First-principles data

[HSE06] Pb₅S₂Se₃ (I4/mmm, #139): atomic volume = 28.3 Å³/atom
[HSE06] PdAl₂ intermetallic (Fm3̄m, #225), biaxially strained by +2.4% in the (001) plane: atomic volume = 17.5 Å³/atom